Compound; Space group; Case; Theory; Remark; A_iso(²⁹Si) [MHz]; ²⁹Si dipolar hyperfine coupling T (A∥ = a_iso + 2T) [MHz]
diamond cubic Si; Fd-3m; Ag on Si's site, charge +1, spin 1, about Cs symmetry, nucleus: Si with 4 Si at 2.35 to 2.36 Å, 3.75 Å from the atom with the most spin, mean of 2 alike; r²SCAN on HSE06 geometries; "the ground state is unsure; the isotropic part lacks core polarization"; -11.5; -2.47
4H-SiC; P63mc; Mo on Si's site, 4H polytype, charge 0, spin 1, on the quasi-cubic site of Si, about C3v symmetry, nucleus: Si with 4 C at 1.87 to 1.90 Å, 3.04 Å from the atom with the most spin, mean of 3 alike; PBEsol on HSE06 geometries; the isotropic part lacks core polarization; -32.0; -1.44
β-Si3N4; P63/m; Hf on Si's site next to Hf on Si's site, charge -1, spin 1/2, about C1 symmetry, nucleus: Si with 4 N at 1.67 to 1.77 Å, 3.07 Å from the atom with the most spin; HSE; the isotropic part lacks core polarization; -19.5; -1.82
HfSiO4; I41/amd; silicon–boron complex (Si_Hf–B_Si), charge 0, spin 1/2, about C1 symmetry, nucleus: Si with 4 O at 1.59 to 1.66 Å, 3.13 Å from the atom with the most spin; PBEsol on HSE06 geometries; "a lower, rearranged state exists; the isotropic part lacks core polarization"; 6.57; 0.93